First-principles data

Crystal  Case  Theory  Remark  Result
OH-terminated amorphous SiO2 (4.1 OH nm⁻²)  reaction O-H* + O-Ge(OH)3* → (O)2Ge(OH)2* + H2O (condensation; following O-H* + GeCl4 → O-GeCl3* + HCl and then O-GeCl3* + H2O → O-GeCl2(OH)* + HCl and then O-GeCl2(OH)* + H2O → O-GeCl(OH)2* + HCl and then O-GeCl(OH)2* + H2O → O-Ge(OH)3* + HCl; the grafted Ge is bonded to one O of the surface), 1.45 nm² cell  r2SCAN+rVV10  not checked against measurements; one patch of a glass that a learned potential made  activation barrier 0.58 eV
bare anatase TiO2(001)  etch step CF3I(g) → CF3 (on 1 O and 1 Ti) + I (on 1 Ti), with the surface's Ti-O parted (CF3I breaking its C-I bond), 1.28 nm² cell  rev-vdW-DF2//r2SCAN+rVV10  not checked against measurements; the surface is metastable, as it has a lower form  activation barrier (from the adsorbed state) 1.76 eV; transition-state energy (relative to the separated reactants) 1.00 eV; reverse barrier 3.21 eV
NH2/NH-terminated β-Si3N4(0001) (6.0 and 6.0 nm⁻², respectively)  reaction N-SiH2(NHtBu)* + N → N-SiH(NHtBu)* + NH (hydrogen abstraction by a radical; following N-H* + SiH2(NHtBu)2 → N-SiH2(NHtBu)* + tBuNH2; the grafted Si is bonded to one NH of the surface), 1.50 nm² cell  RPBE//r2SCAN+rVV10  not checked against measurements  activation barrier (from the adsorbed state) 0.21 eV; transition-state energy (relative to the separated reactants) 0.26 eV; reverse barrier (from the adsorbed products) 0.22 eV; overall barrier (largest rise from any state to a later one, desorption included) 0.26 eV
chlorinated α-Al2O3(0001) (terminal Cl density 5.1 nm⁻², bridging OH density 5.1 nm⁻²)  reaction O-H* + Si2Cl6 → O-Si(SiCl3)Cl2* + HCl (first ligand exchange; SiCl3 = trichlorosilyl), 1.37 nm² cell  HSE06-D3(BJ)//r2SCAN+rVV10  r2SCAN+rVV10 missed its lab check on barriers  activation barrier (largest rise from a minimum to a saddle) 2.94 eV; transition-state energy (relative to the separated reactants) 2.51 eV; reverse barrier (largest rise from a minimum to a saddle) 0.76 eV; overall barrier (largest rise from any state to a later one, desorption included) 2.94 eV
Ge(111), with one H on each top Ge atom  etch step (*Ge)Ge(OH)3 + HF(g) → *GeH + GeF(OH)3(g) (HF breaking the last Ge-Ge back bond; once the site has reacted with 2 H2O), 1.25 nm² cell  RPBE//r2SCAN+rVV10  r2SCAN+rVV10 missed its lab check on barriers  activation barrier (from the adsorbed state) 2.01 eV; transition-state energy (relative to the separated reactants) 1.71 eV
clean AlAs(110) surface  reaction GaCl3(g) → GaCl2* + Cl* (dissociative adsorption; GaCl2 goes to the As atom and Cl to the Al atom) at two bonded surface atoms (bare Al and bare As), 1.36 nm² cell  r2SCAN+rVV10  this method missed its lab check on barriers; the saddle may be that of another motion  activation barrier (from the adsorbed state) 0.72 eV; transition-state energy (relative to the separated reactants) -2.06 eV
Si0.5Ge0.5(100) 2×1 with a single F bonded to each dimer atom  etch step F2(g) → F (on a further Ge) + F (on its neighbour Ge and a further Ge), with the surface's Ge-Ge parted (the first reaction of F2 near the Si-Ge back bond of (*Ge)2SiF2; once the site has reacted with 1 F2), near the site: one Ge atom starts bonded to Si at 2.37, Ge at 2.43, Ge at 2.44, Ge at 2.44 Å, 1.22 nm² cell  rev-vdW-DF2//r2SCAN+rVV10  r2SCAN+rVV10 missed its lab check on barriers; another bond may react more easily; one random arrangement of the alloy  activation barrier (from the adsorbed state) 0.04 eV; transition-state energy (relative to the separated reactants) -0.10 eV; reverse barrier 4.37 eV; overall barrier (largest rise from any state to a later one) 0.04 eV
TiN(111), with a full layer of O in the places of the next N, and H on one O in three  reaction O-H* + InMe3 → O-InMe2* + CH4 (first ligand exchange), 0.93 nm² cell  RPBE//r2SCAN+rVV10  r2SCAN+rVV10 missed its lab check on barriers  activation barrier (from the adsorbed state) 0.36 eV; transition-state energy (relative to the separated reactants) 0.37 eV; reverse barrier (from the adsorbed products) 1.35 eV
pristine GaAs(110)  etch step COF2(g) → COF (on 1 As) + F (on 1 Ga) (COF2 breaking its C-F bond), 1.35 nm² cell  HSE06-D3(BJ)//r2SCAN+rVV10  not checked against measurements; the path starts from an adduct; the saddle covers only a later part of the step  activation barrier (from the adsorbed state) 0.39 eV; transition-state energy (relative to the separated reactants) -0.05 eV; overall barrier (largest rise from any state to a later one) 0.39 eV
hydroxylated monoclinic HfO2(-111) surface with terminal and bridging OH densities of 2.3 and 2.3 nm⁻², respectively  reaction Ni(CO)4 → Ni(CO)3* + CO (neutral ligand's displacement), 1.31 nm² cell  rev-vdW-DF2//r2SCAN+rVV10  not checked against measurements  activation barrier (from the adsorbed state) 1.02 eV; transition-state energy (relative to the separated reactants) 0.48 eV; reverse barrier (from the adsorbed products) 0.50 eV; overall barrier (largest rise from any state to a later one, desorption included) 1.03 eV
bare Co(0001) surface  etch step SF6(g) → F (on 3 Co) + SF5 (on 2 Co), where the SF5 is held only through its F, with no bond from its S to the surface (SF6 breaking its S-F bond), 0.84 nm² cell  rev-vdW-DF2//r2SCAN+rVV10  not checked against measurements; a lower path may exist  activation barrier (from the adsorbed state) 0.15 eV; transition-state energy (relative to the separated reactants) -0.03 eV; reverse barrier 2.52 eV; overall barrier (largest rise from any state to a later one) 0.15 eV
hydroxylated monoclinic ZrO2 (-111) with a bridging OH density of 4.5 nm⁻²  reaction O-H* + HfCp(NMe2)3 → O-Hf(C5H5)(NMe2)2* + HNMe2 (first ligand exchange), 1.33 nm² cell  RPBE//r2SCAN+rVV10  r2SCAN+rVV10 missed its lab check on barriers  activation barrier (from the adsorbed state) 0.12 eV; transition-state energy (relative to the separated reactants) 1.34 eV; reverse barrier (from the adsorbed products) 0.84 eV; overall barrier (largest rise from any state to a later one, desorption included) 1.34 eV
MgO(111) hydroxylated with 13.1 bridging OH nm⁻²  etch step *Mg + *OH + HF(g) → *Mg-F + H2O(g) (HF turning OH into H2O), 0.91 nm² cell  HSE06-D3(BJ)//r2SCAN+rVV10  not checked against measurements; the saddle may be that of another motion  activation barrier (from the adsorbed state) 1.16 eV; transition-state energy (relative to the separated reactants) 0.31 eV; reverse barrier (from the adsorbed products) 1.79 eV
mono-H-terminated Si(111), one H per top-layer Si  etch step (*Si)GeBr3 + Br(g) → *Si• + GeBr4(g) (Br• breaking the last Ge-Si back bond, from the Ge side), 1.15 nm² cell  HSE06-D3(BJ)//r2SCAN+rVV10 with a ωB97M-V cluster correction  r2SCAN+rVV10 missed its lab check on barriers; a barrierless path may exist; its electronic state is in doubt; semilocal DFT tends to lower or remove radicals' barriers  activation barrier (from the adsorbed state) 0.74 eV; reverse barrier (from the adsorbed products) 1.15 eV; overall barrier (largest rise from any state to a later one, desorption included) 0.74 eV
H-covered diamond(111)  reaction NH2(g) + H* → NH3(g) (abstraction by a radical) at a surface C atom, 0.88 nm² cell  HSE06-D3(BJ)//r2SCAN+rVV10  r2SCAN+rVV10 missed its lab check on barriers  activation barrier (from the adsorbed state) 0.18 eV; transition-state energy (relative to the separated reactants) 0.03 eV; reverse barrier (from the adsorbed products) 0.66 eV; overall barrier (largest rise from any state to a later one, desorption included) 0.22 eV
hydroxylated (0001) surface of hexagonal La2O3 with 10.0 OH groups per nm²  reaction O-TaCl4* + H2O → O-TaCl3(OH)* + HCl (co-reactant's ligand exchange; following O-H* + TaCl5 → O-TaCl4* + HCl; the grafted Ta is bonded to two O of the surface; one surface proton has also moved), 1.20 nm² cell  HSE06-D3(BJ)//r2SCAN+rVV10  r2SCAN+rVV10 missed its lab check on barriers; a lower path may exist; the saddle may be that of another motion  activation barrier (from the adsorbed state) 0.78 eV; transition-state energy (relative to the separated reactants) 0.03 eV; reverse barrier (from the adsorbed state) 0.84 eV; overall barrier (largest rise from any state to a later one, desorption included) 1.19 eV